formula & space group & case & functional & mean N–Ga distance (defect N to 2 Ga neighbours) [Å] \\
\hline
IGZO & No. 10 & N(O) center, ordered rows of Ga and Zn, defect charge 0, Cs point symmetry & HSE06 at r2SCAN's lattice & 1.916 \\